Calculated properties

Calculations on the etch step (*Ge)(*Si)SiCl2 + Cl2(g) → (*Si)SiCl3 + *GeCl (Cl2 breaking the Si-Ge back bond; once the site has reacted with 1 Cl2; Ge in place of one of the site's Si neighbours) on Si(100)-(2×1):Cl with one Cl on each dimer atom (1.18 nm² cell) with ωB97M-V//r2SCAN+rVV10 with a CCSD(T) cluster correction (remark: not checked against measurements; includes the strain of a crowded layer) yield an adsorption energy before reaction (negative if bound) of -0.24 eV and an energy change from the separated reactants to the product of -2.48 eV.
Calculations on the etch step (*O)SiF3 + COF2(g) → *OCOF + SiF4(g) (COF2 breaking the last Si-O back bond; once the site has reacted with 1 HF) on a-SiO$_2$ with F at an areal density of 4.1 × 10¹⁴ cm⁻² (at the Si that starts bonded to F at 1.56, F at 1.57, F at 1.57 and O at 1.61 Å, whose 1.61 Å bond breaks, 1.45 nm² cell) with RPBE//r2SCAN+rVV10 (remark: not checked against measurements; one patch of a glass that a learned potential made; one site of one small amorphous model; the surface is metastable, as it has a lower form) yield a reactant adsorption energy (negative if bound) of 0.13 eV, an overall reaction energy (isolated reactants to isolated products) of -0.50 eV, an energy of the separated products relative to the separated reactants for the best site found of -0.36 eV, an energy of reaction from infinitely separated reactants to surface-bound products prior to desorption of -0.32 eV and an E$_{des}$ of the gaseous product of -0.17 eV.